Calculations on a Zn atom (bonded to 4 O; 3.88 Å from the defect) at an O vacancy (charge 0; the missing O was bonded to 1 Ga and 2 Zn; nearest metals Ga at 1.5 Å, Zn at 1.5 Å, Zn at 2.1 Å, Ga at 3.2 Å and Zn at 3.4 Å) in amorphous Ga-Zn oxide (Ga:Zn = 1:2) with r2SCAN (remark: not checked against measurements; a learned potential made the glass; with the core hole its sign may differ) yield an initial-state chemical shift of the Zn 1s binding energy from its mean in the defect-free film of -0.35 eV and an initial-state Zn 1s core-level binding energy shift relative to the same atom in the defect-free structure of -0.02 eV.
Calculations on a Zn atom (neighbours O at 1.95, 1.99 and 2.19 Å; H at 1.57 Å; nearest metal Ga at 2.84 Å; 1.57 Å from the defect) at an O vacancy holding one H (charge -1; as H on metal; the missing O was bonded to 2 Ga and 1 Zn; nearest metals Ga at 1.5 Å, Ga at 1.6 Å, Zn at 2.0 Å, Ga at 3.5 Å and Zn at 3.5 Å) in amorphous InGaZnO_x (In/Ga/Zn molar ratio 1/3/2) with r2SCAN (remark: not checked against measurements; a learned potential made the glass; metals trap two of the electrons, and in HSE06 such forms are almost never as stable as charge +1; without the cell's charged background, about 0.2 eV higher per unit of positive charge; with the core hole its sign may differ) yield an initial-state chemical shift of the Zn 1s binding energy from its mean in the defect-free film of 0.34 eV and an initial-state Zn 1s core-level binding energy shift relative to the same atom in the defect-free structure of 0.08 eV.
Calculations on a Zn atom (bonded to 4 O; 3.56 Å from the defect) at interstitial H (charge -1; as H on metal; nearest metals In at 1.8 Å, In at 1.9 Å, Zn at 2.9 Å, Zn at 3.0 Å and Zn at 3.2 Å) in amorphous In-Zn oxide (In:Zn = 1:1) with r2SCAN (remark: not checked against measurements; a learned potential made the glass; usually not the lowest form at this charge; without the cell's charged background, about 0.2 eV higher per unit of positive charge; with the core hole its sign may differ) yield an initial-state chemical shift of the Zn 1s binding energy from its mean in the defect-free film of -0.07 eV and an initial-state Zn 1s core-level binding energy shift relative to the same atom in the defect-free structure of -0.27 eV.
With r2SCAN, we obtain for a Zn atom (bonded to 3 O; 3.50 Å from the defect) at an O vacancy holding two H (charge +2; as one H on metal and a hydroxyl; the missing O was bonded to 1 Ga and 3 Zn; nearest metals Ga at 1.8 Å, Zn at 1.9 Å, Zn at 2.5 Å, Ga at 3.2 Å and Zn at 3.2 Å) in amorphous GaZnO_x (Ga/Zn = 1/5) (remark: not checked against measurements; a learned potential made the glass; without the cell's charged background, about 0.2 eV higher per unit of positive charge; with the core hole its sign may differ) an initial-state chemical shift of the Zn 1s binding energy from its mean in the defect-free film of 0.73 eV and an initial-state Zn 1s core-level binding energy shift relative to the same atom in the defect-free structure of 0.09 eV.